First-principles data

NASICON-type CaHf4(PO4)6, T = 300 K by r²SCAN -> intragrain lattice thermal conductivity along c for a grain size of 100 nm 1.0 W/m·K
K2EuCuCl6 (P-1, no. 2) by r2SCAN+U+rVV10 -> magnetic moment at the Eu site 6.42 μB, magnetic moment at the Cu site -0.32 μB
TiRhBi (F-43m, no. 216), electrons in the conduction band by HSE06 + spin-orbit coupling -> Seebeck coefficient S at T = 900 K and doping concentration 1e+18 cm⁻³ -492 uV/K, Seebeck coefficient S at T = 900 K and doping concentration 1e+19 cm⁻³ -642 uV/K, Seebeck coefficient S at T = 900 K and doping concentration 1e+20 cm⁻³ -450 uV/K, Seebeck coefficient S at T = 900 K and doping concentration 1e+21 cm⁻³ -255 uV/K
R-3m Bi2Te2Se(0001) on P6/mmm Li3N(10-10) by r2SCAN+rVV10 -> interfacial dipole energy 1.83 eV